formula	symmetry	theory	result
Ta₅AlP₂	#140	r2SCAN meta-GGA	shortest Ta–P bond length 2.54 Å; shortest Ta–Al bond length 2.77 Å
ordered KIn₀.₅Ga₁.₅I₃	#12	r²SCAN+rVV10	potassium 3p occupation number per atom 6.0; barycentre of the filled part of the K 3p band referenced to the valence band edge E_v -13.89 eV; indium 5s occupation number per atom 1.9; barycentre of the filled part of the In 5s band referenced to the valence band edge E_v -3.06 eV; indium 5p occupation number per atom 1.0; gallium 4s occupation number per atom 2.0
UBrCl₂	#63	r²SCAN+rVV10	total magnetic moment per atom 0.00 μB per atom
Hf₂PdGa	#38	r2SCAN meta-GGA	elastic constant C44 41.5 GPa; elastic constant C55 76.9 GPa; elastic constant C66 107 GPa
Zr₃Mn₂Ni	#123	r2SCAN meta-GGA	total magnetic moment per atom 0.00 μB per atom
Fe₃Ni₂	#123	r2SCAN meta-GGA	σ_abs/V for a small spherical nanoparticle in water at λ = 400–700 nm 14 μm²/μm³; σ_abs/V for a small spherical nanoparticle in water at λ = 700–1350 nm 5.6 μm²/μm³
VPd₂Pt	#11	r2SCAN meta-GGA	mean net atomic charge of V from Bader analysis 1.36 e; mean net atomic charge of Pd from Bader analysis -0.26 e; mean net atomic charge of Pt from Bader analysis -0.83 e
Sr₄Sb₂O	#11	r²SCAN+rVV10	average atomic basin volume of strontium from Bader analysis 22.4 Å3; average atomic basin volume of antimony from Bader analysis 61.0 Å3; average atomic basin volume of oxygen from Bader analysis 17.5 Å3
K₂Na₃AuO₄	#12	r2SCAN meta-GGA	electron density-of-states effective mass 0.57 m0; conduction-band effective DOS at room temperature 1.1e+19 cm⁻³; energy offset of the second conduction band from the first 0.62 eV; hole effective mass m_h* 3.0 m0; m*_DOS,h 4.0 m0; effective density of states in the valence band at room temperature 2e+20 cm⁻³
CuSn(PO₄)₂	#11	r²SCAN+U	absolute value of the spin moment μ_S at the Cu site (SOC included) 0.75 μB
TiAs₂	#62	r2SCAN meta-GGA	σ_abs/V for a small spherical nanoparticle in water at λ = 400–700 nm 7.3 μm²/μm³; σ_abs/V for a small spherical nanoparticle in water at λ = 700–1350 nm 2.9 μm²/μm³
MoPd₄Pt₄	#139	r2SCAN meta-GGA	first-neighbor distance r(Pd–Pd) 2.69 Å; shortest Mo–Pd bond length 2.72 Å; shortest Mo–Pt bond length 2.73 Å